First-principles data

compound	space group	system	functional	remark	result
PtSnTe	Pca21	-	LDA	-	N(E) within ~0.4 eV of E_F 0.164 states/eV per atom
LaAgIn5	P4/mmm	-	OFR2	-	N(E) within ~0.4 eV of E_F 0.439 states/eV per atom
Ti2Pt2NiCuAl2	P-4m2	Ga_Cu, substituted fraction x = 1/4	HISS	-	N(E) within ~0.4 eV of E_F 0.346 states/eV per atom
Fe8Co	I4/mmm	-	r2SCAN	-	N(E) within ~0.4 eV of E_F 0.620 states/eV per atom; electron spin polarization in an energy window around E_F -41.97 %; highest spin magnetic moment among all atomic sites 2.674 μ_B
Sr2Cu7AgAs4	Cc	far pair	PBEsol	-	N(E) within ~0.4 eV of E_F 0.250 states/eV per atom; pair interaction energy E_int (negative values indicate attraction) 0.034 eV
AgZnGa	P3m1	Ge substituting for Ga, 1 in 9	HSE06	doubtful	N(E) within ~0.4 eV of E_F 0.310 states/eV per atom
Pd2BiO4	P-1	Pt_Pd (site 3 of 4), substituted fraction x = 1/8	PBEsol	-	N(E) within ~0.4 eV of E_F 0.252 states/eV per atom
NbMoC2	P-62m	-	PBEsol	-	N(E) within ~0.4 eV of E_F 0.562 states/eV per atom; VRH shear modulus G 164.4 GPa; E_VRH 422.4 GPa; ω_max(Γ) of the simulation cell 724.4 cm^-1; energy of mixing ΔE_mix (reference states: MoC and NbC, both in space group P-6m2) 9.825 meV per atom; isotropic Poisson ratio (VRH) 0.284
Sc4NS	C2/m	-	HSE12s	-	N(E) within ~0.4 eV of E_F 0.480 states/eV per atom
Y3LuCu4C4	I-42m	-	vdW-DF	-	N(E) within ~0.4 eV of E_F 0.327 states/eV per atom
MnP-type zirconium monotelluride	Pnma	-	optB86b-vdW	-	N(E) within ~0.4 eV of E_F 0.491 states/eV per atom
Cu3BiTe4	Fmm2	-	PBEsol	-	N(E) within ~0.4 eV of E_F 0.523 states/eV per atom
CrPt2Al4	C2/m	Si_Al (11-fold site), substituted fraction x = 1/24	PBEsol	-	N(E) within ~0.4 eV of E_F 0.254 states/eV per atom; electron spin polarization in an energy window around E_F 2.34 %; highest spin magnetic moment among all atomic sites 2.775 μ_B
ZnGa3Al12	P4/mmm	In_Al (site 3 of 5), substituted fraction x = 1/24	r2SCAN+SOC	-	N(E) within ~0.4 eV of E_F 0.343 states/eV per atom
ZrTi2Ni9	R-3m	-	HSE12s	-	N(E) within ~0.4 eV of E_F 0.199 states/eV per atom
LaIrCoP2	I-4m2	neutral C_i, 25-atom supercell	HSE06	-	N(E) within ~0.4 eV of E_F 0.274 states/eV per atom